DFT results

NbMoCu2Al4 in C2 / HSE06 / energy of formation: -0.19 eV/atom
tetragonal C2Mn2Y in I4/mmm / r2SCAN (remark: doubtful: it relaxed to a cell whose proportions differ from the given one's by over 8%) / energy of formation: -0.22 eV/atom
Sr6AsP2At3 in C2/c / PET-MAD-S 1.6 (machine-learned potential) / energy of formation: -1.63 eV/atom
tetragonal Fe2NiW in P4/mmm / MACE-MPA-0 (machine-learned potential) / energy of formation: -0.01 eV/atom
AgAlSeSO8 in C2/m, C2/m order with 0% unlike pairs / BEEF-vdW (remark: doubtful: it includes the strain energy of another functional's geometry) / energy of formation: -1.30 eV/atom
Ti4HfSiN2 in P-6m2 / LDA / energy of formation: -1.31 eV/atom
rhombohedral CdF3Na in R3c / PBEsol / energy of formation: -2.37 eV/atom
monoclinic AuP2Sn4 in C2/m / PBEsol / energy of formation: -0.06 eV/atom
tetragonal AlCaIrTi in P-42m / PET-OMAD-S (machine-learned potential) / energy of formation: -0.32 eV/atom
monoclinic As4LaS4Sc3 in Pm / MACE-MPA-0 (machine-learned potential) / energy of formation: -1.32 eV/atom
CuAl2-type NiTa2 / HSE06 (remark: doubtful: it includes the strain energy of another functional's geometry) / energy of formation: -0.21 eV/atom
orthorhombic Bi3Ca8O2Sb in Amm2 / r2SCAN / energy of formation: -1.77 eV/atom
tetragonal CrPt12Zn3 in P4/mmm / HSE06 / energy of formation: -0.43 eV/atom
trigonal AuP2ScSe6 in P-31c / rev-vdW-DF2 / energy of formation: -0.43 eV/atom
hexagonal Al3CoIrNiZr3 in P-62c / vdW-DF-C09 (remark: doubtful: it includes the strain energy of another functional's geometry) / energy of formation: -0.73 eV/atom
tetragonal lead zirconate titanate 50/50 (Pb2ZrTiO6) in P4/mmm / HSE06 (remark: doubtful: it includes the strain energy of another functional's geometry) / energy of formation: -2.45 eV/atom